DFT results

r2SCAN+rVV10 predicts that CH$_5$N$_3$ [No. 19] has an electron DOS effective mass of 1.1 mₑ, an effective density of states for electrons at room temperature of 2.8e+19 cm^-3, an energy of the next conduction band above the lowest one of 0.03 eV, a m$_h$ of 4.8 mₑ, a hole DOS effective mass of 6.4 mₑ and an effective valence band density of states (300 K) of 4.1e+20 cm^-3. r2SCAN shifted to the HSE06 gap predicts that Mn$_2$Ru(CN)$_6$ [No. 162] has a direct optical absorption onset E$_{onset}$ at 1 μm⁻¹ of 4.86 eV, a calculated absorption threshold measured from the band-gap energy of 0.32 eV, a direct optical absorption onset E$_{onset}$ at 10 μm⁻¹ of 4.94 eV, an optical absorption coefficient for vertical transitions at a wavelength of 589 nm of 0.00 per μm and an ideal solar cell efficiency for a 0.5 μm thick absorber with direct absorption only of 0.0 %. r2SCAN meta-GGA gives 193Ir Mössbauer spectroscopy of W$_3$Rh$_2$Ir$_3$ [No. 71] an average isomer shift relative to Ir metal of 0.82 mm/s. HSE06 hybrid DFT gives Tl$_4$OF$_2$ [No. 121] a calculated E$_g$ (direct) of 2.14 eV, a calculated band-gap energy (incl. SOC) of 1.52 eV and a calculated minimum vertical band gap in the presence of SOC of 2.05 eV.